[DFT-r2SCAN] Ba2PoMnO6 [Fm-3m, no. 225], neutral Mn antisite on the Po site, 40-site supercell (remark: not the ground state; doubtful: the moment doesn't fit the electron count, so bands are partly filled on this k-mesh): total spin magnetic moment of the cell = 15.44 μ_B, largest local magnetic moment (spin contribution) = 3.086 μ_B
[DFT-r2SCAN] lanthanum molybdenum oxide La2MoO6 [P21/c, no. 14], Mo-site vanadium, 1 out of 4: total spin magnetic moment of the cell = 1 μ_B, largest local magnetic moment (spin contribution) = 0.284 μ_B